crystal & symmetry & case & method & remark & result \\
\hline
TiNbC$_2$ & R-3m & (11-20)-oriented surface, t$_{film}$ = 4.6 Å & PBEsol & - & work function 3.94 eV \\
TiVI$_6$ & P-31m & neutral iodine monovacancy (v$_\text{I}$), 24-site supercell, all Δμ = 0 relative to the elemental phases & MACE-MPA-0 (machine-learned potential) & doubtful: it includes the strain energy of another functional's geometry & formation energy 1.67 eV \\
Cd5HgS3Te3 & P3m1 & Bi substituting for Te (site 2 of 3), 11.1% Bi & PBE & doubtful: the moment doesn't fit the electron count, so bands are partly filled on this k-mesh & net spin moment of the cell 0.696 μB; largest spin moment on one atom 0.170 μB \\
α′-Ag$_3$In & Pm-3m & neutral silver on the indium site (Ag$_\text{In}$), Ag-rich environment, 32 atoms per supercell & PBE & doubtful & formation energy -0.22 eV \\
In$_4$O$_3$Te$_3$ & Cm & (0 1 0)-oriented surface, t$_{film}$ = 4.2 Å & PBEsol & - & surface energy 0.29 J/m² \\
InAl$_6$ & C2/m & (1 0 0)-oriented surface, t$_{film}$ = 14.2 Å & PBEsol & - & density of states within about 0.2 eV of the Fermi level 0.441 states/eV per atom \\
InAs & - & slab model of the (110) surface, around 11 angstroms thick, outermost arsenic swapped out for antimony & PBE & - & electron affinity 4.00 eV \\
IrAl & - & slab model of the (110) surface, approximately 11 Å thick & r2SCAN & - & density of states within about 0.2 eV of the Fermi level 0.301 states/eV per atom \\